With r²SCAN, we obtain for amorphous Tb1O0.91N0.39 on 4H-SiC (remark: a learned potential made the glass) a density of the insulating layer of 7.85 g/cm³ and an insulator ε∞ of 4.73.
Calculations on the GaN/Y0.6Hf0.4O1.7 interface with r²SCAN (remark: a learned potential made the glass) yield a density of the insulating layer of 6.64 g/cm³ and an insulator ε∞ of 3.90.
Calculations on the 4H-SiC/SiN0.8O0.8 interface with r²SCAN (remark: a learned potential made the glass) yield a density of the insulating layer of 2.49 g/cm³ and an insulator ε∞ of 2.88.
Calculations on amorphous Ga0.7Si0.3O1.65 on 4H-SiC with r²SCAN (remark: a learned potential made the glass) yield a density of the insulating layer of 3.77 g/cm³ and an insulator ε∞ of 2.77.
Calculations on the GaN/La0.8Ti0.2O1.6 interface with r²SCAN (remark: a learned potential made the glass) yield a density of the insulating layer of 5.74 g/cm³ and an insulator ε∞ of 4.23.
With r²SCAN, we obtain for the GaN/Al0.7P0.3O1.8 interface (remark: a learned potential made the glass) a density of the insulating layer of 2.42 g/cm³ and an insulator ε∞ of 2.25.
Calculations on the GaN/Mg0.9Hf0.1O1.1 interface with r²SCAN (remark: a learned potential made the glass) yield a density of the insulating layer of 3.92 g/cm³ and an insulator ε∞ of 3.06.
Calculations on amorphous LaNbO4 on 4H-SiC with r²SCAN (remark: a learned potential made the glass) yield a density of the insulating layer of 5.31 g/cm³ and an insulator ε∞ of 4.21.
With r²SCAN, we obtain for amorphous Si0.6Zr0.4O2 on GaN (remark: a learned potential made the glass) a density of the insulating layer of 3.21 g/cm³ and an insulator ε∞ of 2.84.
With r²SCAN, we obtain for the 4H-SiC/P0.7Si0.3O2.35 interface (remark: a learned potential made the glass) a density of the insulating layer of 1.94 g/cm³ and an insulator ε∞ of 1.97.
With r²SCAN, we obtain for the 4H-SiC/B0.7Y0.3O1.5 interface (remark: a learned potential made the glass) a density of the insulating layer of 3.01 g/cm³ and an insulator ε∞ of 2.67.
With r²SCAN, we obtain for the GaN/Ga0.8Si0.2O1.6 interface (remark: a learned potential made the glass) a density of the insulating layer of 4.23 g/cm³ and an insulator ε∞ of 2.98.
With r²SCAN, we obtain for the GaN/Nd0.8Sc0.2O1.09N0.27 interface (remark: a learned potential made the glass) a density of the insulating layer of 5.98 g/cm³ and an insulator ε∞ of 4.62.
With r²SCAN, we obtain for amorphous Mg0.8Si0.2O0.73N0.31 on GaN (remark: a learned potential made the glass) a density of the insulating layer of 2.82 g/cm³ and an insulator ε∞ of 3.20.
Calculations on the 4H-SiC/Ta0.6Zr0.4O2.3 interface with r²SCAN (remark: a learned potential made the glass) yield a density of the insulating layer of 6.41 g/cm³ and an insulator ε∞ of 4.08.
Calculations on amorphous Sc0.8Zr0.2O1.6 on 4H-SiC with r²SCAN (remark: a learned potential made the glass) yield a density of the insulating layer of 4.00 g/cm³ and an insulator ε∞ of 4.21.
Calculations on the GaN/Ga0.8Sr0.2O1.4 interface with r²SCAN (remark: a learned potential made the glass) yield a density of the insulating layer of 4.69 g/cm³ and an insulator ε∞ of 3.17.
Calculations on amorphous Si0.8Lu0.2O1.9 on GaN with r²SCAN (remark: a learned potential made the glass) yield a density of the insulating layer of 3.37 g/cm³ and an insulator ε∞ of 2.35.
With r²SCAN, we obtain for the GaN/Al0.5Sr0.5O0.91N0.23 interface (remark: a learned potential made the glass) a density of the insulating layer of 3.69 g/cm³ and an insulator ε∞ of 3.20.